B1 PbSe, +3.6% uniaxial strain along [001], other dimensions held by GFN1-xTB (tight binding) -> energy difference ΔE with respect to the unstrained lattice 26.63 meV/atom, uniaxial stress σ (positive in tension) 8.504 GPa
B2 N1 P1 in P-4m2, no. 115, +3% uniaxial strain along [001] by PET-MAD-S 1.6 (machine-learned potential) -> energy difference ΔE with respect to the unstrained lattice 9.668 meV/atom, uniaxial stress σ (positive in tension) 12.09 GPa
C2 Hf1 Si1 in P-4m2, no. 115, +0.75% biaxial strain in the (001) plane by PW91 -> energy difference ΔE with respect to the unstrained lattice 1.245 meV/atom, mean in-plane stress (negative in compression) 1.900 GPa
BaCu2S2 in I4/mmm, +3% biaxial strain in the (001) plane by PBE -> energy difference ΔE with respect to the unstrained lattice 11.35 meV/atom, mean in-plane stress (negative in compression) 3.037 GPa